* La$_{4}$SiAsS$_{2}$ in P2/m, #10: r²SCAN+rVV10 interband ε$_{2}$ at 0.5 eV 1.6, interband ε$_{2}$ at 0.75 eV 1.8, interband ε$_{2}$ at 1 eV 4.3, interband ε$_{2}$ at 1.25 eV 7.4, interband ε$_{2}$ at 1.5 eV 7.6, interband ε$_{2}$ at 2 eV 5.7
* Zn9Ga2Al in P4/mmm: DFT (r2SCAN) interband ε$_{2}$ at 0.5 eV 101, interband ε$_{2}$ at 0.75 eV 53, interband ε$_{2}$ at 1 eV 20, interband ε$_{2}$ at 1.25 eV 10, interband ε$_{2}$ at 1.5 eV 6.5, interband ε$_{2}$ at 2 eV 10
* Sr(IO3)2 in P-1: DFT (r2SCAN) elastic stiffness constant C$_{44}$ 19.2 GPa, elastic stiffness constant C$_{55}$ 24.1 GPa, elastic stiffness constant C$_{66}$ 23.2 GPa, elastic stiffness constant C$_{14}$ -0.3 GPa, elastic stiffness constant C$_{15}$ -1.8 GPa, elastic stiffness constant C$_{16}$ -3.4 GPa
* SmCoGa$_{4}$ in Cmcm, #63: DFT (r2SCAN) D(E$_{F}$) 0.32 per eV per atom